DD-r²SCANH run on Sr5Se4Te [I4/m] finished: computed widest DOS gap near the Fermi level E_F = 3.653 eV, computed HOMO-LUMO energy gap ΔE_HL = 3.653 eV
rVV10 run on GaS [No. 166], substitutional Hg on the Ga site, 1 of 14 replaced finished: energy of substitution = 1.7 eV
DFT-r2SCAN run on Co5Ni4Cu3 [Cm] finished: cell volume per atom = 11 Å³/atom
DFT (LDA) run on MoCr4 [I4/m], (100) surface, 12.9 Å film finished: work function = 4.6 eV
PET-OMAD-S (machine-learned potential) run on Hg4BeSTe4 [No. 8] finished: cell volume per atom = 30 Å³/atom
PET-OMat-S (machine-learned potential) run on La2HfRh4Ge3 [No. 115], neutral Ge vacancy (4-fold site), 30-atom host supercell, chemical potentials taken from the elemental phases finished: E_form = 2.8 eV
DFT-r2SCAN run on Hf4AuSnN2 [No. 187], neutral Hf-on-Au antisite, 32-atom host supercell, chemical potentials taken from the elemental phases finished: E_form = 1.6 eV
MS-PBEl run on ZrTi3Sb2P2 [No. 156], neutral Ti vacancy (site 2 of 3), 32-atom host supercell, chemical potentials taken from the elemental phases (remark: doubtful: it includes the strain energy of another functional's geometry) finished: E_form = 3.0 eV
AM05 run on CoAg [No. 164], substitutional Au on the Ag site (site 3 of 3), dopant: Au, 16.7% finished: electronic density of states near the Fermi level (within about 0.4 eV) = 0.859 states/eV per atom, spin polarisation of the electronic states near the Fermi level = -60.12 %, net spin magnetization integrated over the cell = 9.505 Bohr magnetons, max. atomic spin moment m_s = 1.662 Bohr magnetons
DFT-r2SCAN run on MoNi2Si2 [No. 127], (100) surface plane, film 16.8 angstroms in thickness finished: work function = 5.2 eV
DFT-HSE06 run on Ta2Ni3Zn [No. 194], (10-10) surface plane, film 8.4 angstroms in thickness finished: electronic density of states near the Fermi level (within about 0.2 eV) = 0.617 states/eV per atom
PET-OMAD-S (machine-learned potential) run on CaLa2Pd2 [P4/mbm] finished: cell volume per atom = 26 Å³/atom
DFT-r2SCAN run on Gd2O3, (11-20) slab, t ≈ 7 Å, outermost Gd atoms replaced with Ga finished: net magnetization = 1.4 Bohr magnetons per atom
r²SCAN+SOC run on Zr2Ta3Si4 [No. 14], (010) surface plane, film 10.2 angstroms in thickness (remark: doubtful: it includes the strain energy of another functional's geometry) finished: specific surface energy = 2.6 J/m2
DFT-PBEsol run on rock-salt GaTe [Fm-3m], Sb substituting for Ga, 1 in 16 (remark: doubtful) finished: energy of substitution = 0.4 eV
DFT-HSE06 run on Nb5Fe [No. 123] finished: electronic density of states near the Fermi level (within about 0.4 eV) = 0.810 states/eV per atom, spin polarisation of the electronic states near the Fermi level = 7.59 %, max. atomic spin moment m_s = 2.574 Bohr magnetons